DFT results

According to DFT-r2SCAN, Sr3Pd6Al2 (Im-3m) has an electron count per formula unit in the interstitial region of 0.15.
At the DFT-r2SCAN level, CaGa4Al (#191) shows an average atomic basin volume of calcium from Bader analysis of 14.1 Å³, an average atomic basin volume of gallium from Bader analysis of 21.2 Å³ and an average atomic basin volume of aluminum from Bader analysis of 15.2 Å³.
According to DFT-r2SCAN, Bi3Mg2Sb3O14 (R-3m) has an average electron effective mass of 0.98 m_e.
At the r²SCAN+rVV10 level, C12H9BrCl3NO (P-1) shows a hole effective mass at 3° from the a axis of 5.6 m_e and an effective hole mass 15° away from the [011] direction of 22 m_e.
According to DFT-r2SCAN, MgAg2Ga (#123) has an unscreened Drude plasma energy of 7.58 eV, a lowest of the three principal unscreened plasma energies of 6.64 eV, a lowest-energy plasmon of 10.17 eV, a plasmonic figure of merit −ε′/ε″ at 633 nm of 0.70, an αs (opaque sample) of 23 % and a T_lum (film thickness 10 nm) of 23 %.
At the r²SCAN+rVV10 level, CsNaLaCl5 (C2/c) shows a NN Na–Cl separation of 2.64 angstrom, a NN La–Cl separation of 2.77 angstrom and a NN Cs–Cl separation of 3.42 angstrom.
According to DFT-r2SCAN, VFeCoRh (#119) has a total magnetic moment per atom of 0.83 Bohr magnetons per atom.
According to r²SCAN+rVV10, C20H12ClO2PS (#2) has an energy offset between the first and second valence bands of 0.18 eV.
According to DFT-r2SCAN, HfPdPtCu (#119) has a NN Hf–Pd separation of 2.78 angstrom, a NN Hf–Pt separation of 2.78 angstrom and a NN Pd–Cu separation of 2.78 angstrom.
At the DFT-r2SCAN level, KCrHfS4 (Pm) shows a calculated smallest direct gap of 1.71 eV and a calculated Eg^SOC of 1.67 eV.
At the r²SCAN+rVV10 level, Zr2PTe2 (#166) shows a bulk modulus of 45 GPa.
At the r²SCAN+rVV10 level, SnSe (#87) shows an energy offset between the first and second valence bands of 0.33 eV.